DFT results

Crystal, Symmetry, Theory, Remark, Harmonic average of the effective mass of holes over crystal directions [m0]
HgSiSbH, P3m1, rev-vdW-DF2, doubtful, 0.223
Hf1 O6 Sn1 Zn2, P2_1/c, DFT-LDA, doubtful, 1.414
Hf1 Pt2 Se5 Te1, Cm, optB88-vdW, -, 0.643
Pb4 S1 Se2 Te1, P2/m, r2SCAN meta-GGA, doubtful, 0.122
Cd2AlBiO6, R3, M11-L, -, 2.338
Sc2GeSnO6, R3, MGGAC, -, 2.202
Na1 O8 Sc1 W2, I-4, r2SCAN meta-GGA, doubtful, 2.103
YNbO4, Cmmm, SCAN+rVV10, -, 2.210